| crystal | symmetry | system | method | remark | result |
|---|---|---|---|---|---|
| two-Si-backed N dangling-bond trap near Si3N4 on polar-face GaN | - | 3.3 Å into the amorphous Si3N4 from interface 2, the N face, (000-1), of GaN against Si3N4, total charge 0, reaction: N• + H2 → N-H + H | HISS | one path at one site in one model; the released atom ends up bonded, not free; more than one step, with one saddle converged; not checked against measurements | energy of the transition state with respect to the neutral dangling bond plus free H2 0.83 eV |
| reaction C2F6(g) → C2F5(g) + F(g) | - | parent molecule: hexafluoroethane | PBE0-D3(BJ)//ωB97X-D3(BJ) | not checked against measurements | energy required to break the bond at T = 0 K 5.18 eV |
| HfO2 (polar orthorhombic Pca2₁) doped with Cr on 18.8% of the cation sublattice and charge-balanced by vacancies on 4.69% of O sites | - | mechanically free, single Hf26Cr6O61 SQS, monodomain, long axis as 1, polarization as 3, sign of P taken from the fluorite reference | DFT (r2SCAN) | not checked against measurements; uncertain, as one strain is very soft | d33 piezoelectric coefficient -5.5 pm/V; d31 piezoelectric coefficient -2.6 pm/V; d32 piezoelectric coefficient -2.8 pm/V; d15 piezoelectric coefficient -8.9 pm/V; d24 piezoelectric coefficient 1.4 pm/V |
| amorphous gallium zinc oxide with an atomic Ga:Zn ratio of 1:2 | - | O atom (bonded to 2 Ga and 1 Zn; 3.49 Å from the defect) at an O vacancy (charge +2; the missing O was bonded to 4 Zn; nearest metals Zn at 2.2 Å, Zn at 2.6 Å, Zn at 3.0 Å, Ga at 3.1 Å and Zn at 3.2 Å) | LAK on r2SCAN geometries | such values missed their lab check; a learned potential made the glass; the sign means little, as η is near 1 | ¹⁷O quadrupolar coupling constant C_Q -3.54 MHz |
| pair of neutral C and Re atoms in vacuum | - | lowest state found, referenced to the free atoms | scalar-relativistic Hartree-Fock | not checked against measurements | V(r = 0.5 Å) 687.0 eV; V(r = 0.6 Å) 382.9 eV; V(r = 0.7 Å) 219.7 eV |
| pair of neutral Kr and Re atoms in vacuum | - | lab energies for Kr on stationary Re, classical scattering off the repulsive wall of the lowest electronic state found | scalar-relativistic r2SCAN | not checked against measurements | Sn(E = 145 eV) 313 eV Å²; Sn(E = 435 eV) 601 eV Å²; Sn(E = 1450 eV) 1130 eV Å²; Sn(E = 4350 eV) 1870 eV Å² |
| amorphous HfO2 with 6.7 OH per nm² | - | tetrakis(dimethylamido)hafnium adsorbed on a full inhibitor layer of (diethylamino)trimethylsilane (bound by SiMe3(NEt2) + H* → SiC3H9* + C4H11N; 2.5 per nm²), less one molecule per cell,, 1.19 nm² cell | transition-state theory on optB88-vdW//r2SCAN+rVV10 | not checked against measurements; one patch of a glass that a learned potential made; with estimated vibrations | kB T² d ln k_des/dT for molecular desorption at 250 °C 1.22 eV; log10 of the rate constant for non-dissociative desorption in s⁻¹ at 150 °C 4.6; log10 of the rate constant for non-dissociative desorption in s⁻¹ at 250 °C 7.4; log10 of the rate constant for non-dissociative desorption in s⁻¹ at 350 °C 9.2 |
| gas-phase reaction Al(CH3)3 + Si(OCH3)(OSiH3)3 → Al(OSi(OSiH3)3)(CH3)2 + C2H6 | - | second reactant: a molecular model of a methoxy group; surface modeled: silica | transition-state theory with Eckart tunneling on PBE0-D3(BJ)//ωB97X-D3(BJ) | not checked against measurements | log10 of the bimolecular rate constant in cm³/(molecule·s) at 100 °C (high-pressure limit) -39.4; log10 of the bimolecular rate constant in cm³/(molecule·s) at 200 °C (high-pressure limit) -34.4; log10 of the bimolecular rate constant in cm³/(molecule·s) at 300 °C (high-pressure limit) -31.1; log10 of the bimolecular rate constant in cm³/(molecule·s) at 400 °C (high-pressure limit) -28.7 |
| amorphous In-Ga-Zn-O (In:Ga:Zn = 5:1:3) | - | H atom (neighbours In at 1.88 Å (which has 6 O), In at 1.91 Å (5 O); nearest O at 2.29 and 2.41 Å) at interstitial H (charge -1; as H on metal; nearest metals In at 1.9 Å, In at 1.9 Å, In at 2.5 Å, In at 2.8 Å and Zn at 3.3 Å) | DFT (r2SCAN) | such values missed their lab check, which had only other elements; a learned potential made the glass; usually not the lowest form at this charge | ²H quadrupole coupling constant C_Q 0.043 MHz; η (EFG) 0.55 |
| initially clean rutile SnO2(110) with 3.1 O atoms per nm² each replaced by 2 Cl atoms | - | 1.29 nm^2 surface supercell | HSE06//r2SCAN+rVV10 | sensitive to the slab's thickness | vacuum-level shift ΔE_vac from the unmodified surface, with the slab-interior potential as reference 0.37 eV |
| a regular Si-Si bond near the interface of SiO2 on Si(001) (model 3) | - | 1.6 Å into the Si from interface 1, total charge 0, reaction: Si-Si + H2 → Si-H + H-Si | r2SCAN+rVV10 | one path at one site in one model; not checked against measurements | transition-state energy relative to the isolated neutral site and gas-phase H2 2.27 eV; FS energy referenced to the separated reactants, neutral site and gas-phase H2 0.68 eV |
| amorphous InGaZnO4 (a-InGaZnO4) | - | Ga atom (neighbours O at 1.88, 1.89, 1.95, 1.99 and 2.09 Å; nearest metal Zn at 3.08 Å; 2.48 Å from the defect) at interstitial H (charge +1; as a hydroxyl; nearest metals Ga at 2.4 Å, Ga at 2.5 Å, Zn at 2.7 Å, Ga at 3.0 Å and Ga at 3.1 Å) | HSE06 on r2SCAN geometries | such values missed their lab check; a learned potential made the glass | ⁷¹Ga NMR quadrupolar coupling parameter C_Q -18.5 MHz; η (EFG) 0.56 |
| Si(111), with one F on each top Si atom | - | etch step (*Si)3Si• + HCl(g) → (*Si)3SiCl + H(g) (the dangling bond taking Cl from HCl), 1.15 nm² cell | transition-state theory on r2SCAN+rVV10 | this method missed its lab check on barriers; semilocal DFT tends to lower or remove radicals' barriers | log10 of the gas-surface reaction rate per open site in s⁻¹ at 1 Torr and 25 °C, gas phase as the initial state -3.9; log10 of the gas-surface reaction rate per open site in s⁻¹ at 1 Torr and 250 °C, gas phase as the initial state -0.5; log10 of the gas-surface reaction rate per open site in s⁻¹ at 1 Torr and 600 °C, gas phase as the initial state 1.6; log10 of the first-order rate constant in s⁻¹ for reaction of the adsorbed reactant at 25 °C 1.6; log10 of the first-order rate constant in s⁻¹ for reaction of the adsorbed reactant at 250 °C 6.4 |
| the gas-phase reaction Ir(hfac)(CO)2 + H2 → IrH(CO)2 + Hhfac | - | hfac: hexafluoroacetylacetonato | transition-state theory on ωB97M(2)//ωB97M-V | not checked against measurements; the saddle lies below the separated products; oxidative addition wasn't searched | decadic logarithm of the rate per molecule (s⁻¹) at T = 200 °C with 100 Pa of the co-reactant -11.1; decadic logarithm of the rate per molecule (s⁻¹) at T = 300 °C with 100 Pa of the co-reactant -7.2; decadic logarithm of the rate per molecule (s⁻¹) at T = 400 °C with 100 Pa of the co-reactant -4.5 |
| cubic zinc-blende GaN with 25% of the cations substituted by Zn and 25% by Ti | - | zero stress, one Ga24Zn12Ti12N48 special quasirandom structure (SQS) | DFT (PBEsol) | not checked against measurements | a-axis lattice parameter 4.535 Å |
| surface reaction CH3C(N)CH2O_ads → CH3C(CH2)N_ads + O_ads on single-crystal Cu(111) | - | - | harmonic transition-state theory on RPBE//rev-vdW-DF2 | - | base-10 logarithm of the forward reaction rate constant in s⁻¹ at 200 °C -0.3; base-10 logarithm of the forward reaction rate constant in s⁻¹ at 300 °C 2.0; base-10 logarithm of the forward reaction rate constant in s⁻¹ at 400 °C 3.5; log10 of the site-normalized backward rate constant in s⁻¹ at unit coverages, 300 °C 8.2 |
| N(CH3)2 adsorbate on the silicon-terminated (111) face of C54-structured TiSi2 already covered by 8.8 additional silicon atoms per square nanometer | - | cell cross-section 1.82 nm^2 | RPBE//rev-vdW-DF2 | the same calculation in rev-vdW-DF2 missed its lab check on clean surfaces; the surface itself rearranges; the search may have missed a lower arrangement of the layer | ΔE_form with CH4, NH3 and H2 gases as the energy reference 2.28 eV |
| dissociative electron ionisation of isolated AlF2(NH2) (products: AlF2, NH2⁺, 2 e⁻) | - | - | r2SCAN-D4//ωB97X-D3(BJ) | not checked against measurements | thermochemical threshold at 0 K 15.43 eV |
| polar o-HfO2 with 6.25% of the cations replaced by Si | - | (111) film, equibiaxial strain -2%, one SQS realization, cell contents Hf30Si2O64 | DFT (LDA) | not checked against measurements | a-axis lattice parameter 5.179 Å; b-axis lattice constant 4.907 Å; unit-cell dimension along the c axis 4.937 Å |
| clean TiN(100) surface | - | acetylacetone (enol) adsorbed, simulation cell cross-section 1.16 nm² | rev-vdW-DF2//r2SCAN+rVV10 | not checked against measurements | adsorption energy of the intact molecule, negative when bound -1.70 eV |
| SnNi2Hf2 | P4/mbm, #127 | r2SCAN-relaxed structure | hybrid DFT (HSE06) | - | ρλ along the a axis at constant λ 47.7 ×10⁻¹⁶ Ω m²; c-axis ρ₀λ figure of merit in the constant-mean-free-path approximation 7.99 ×10⁻¹⁶ Ω m²; ρλ product (constant mean free path, from the direction-averaged conductivity) 18.0 ×10⁻¹⁶ Ω m² |
| vanadium-doped 2H-WS2 (P63/mmc) at a doping concentration of 2.3×10²¹ cm⁻³ (12.5% of W sites) | - | ordered uncharged dopants in a bulk layered crystal, r2SCAN+rVV10-optimized lattice of the undoped material, spin-orbit effects ignored | TASK on r2SCAN+rVV10 geometries | the same calculation in HSE06 missed its lab check | optical effective mass of the undoped host at the same hole concentration in the rigid-band approximation 0.829 m_0; unscreened plasma energy of the undoped host in the rigid-band approximation at the same hole concentration 1.96 eV |
| interstitial O in amorphous In-Ga-Zn oxide (In:Ga:Zn = 1:3:6) | - | at a site where it rests at charge 0 as a peroxide ion, with O bonded to Ga at 1.92 Å, Zn at 2.02 Å, and O bonded to Zn at 2.05 Å, Zn at 2.06 Å, In at 2.65 Å | DD-PBE0 | a learned potential made the glass; not checked against measurements, and a related check on crystals missed; a single hole may be bound too weakly; one site in one model | trap depth Ec − Et (0/1-) 1.14 eV; trap depth Ec − Et (1-/2-) 2.07 eV; trap level Et − Ev (0/1-) 2.45 eV; trap level Et − Ev (1-/2-) 1.53 eV |
| HfO2:Al (6.25 cat%) in the monoclinic P21/c phase with compensating V_O on 1.56% of sites | - | zero stress, one Hf30Al2O63 special quasirandom structure (SQS) | r2SCAN+rVV10 | not checked against measurements | tr(ε∞)/3 4.47 |